Simulation summary

compound  symmetry  system  theory  volume per atom [Å3/atom]
Fe$_{2}$GeSi  #187  (0001) biaxial strain, ε = +3%  GGA-PBEsol  13.7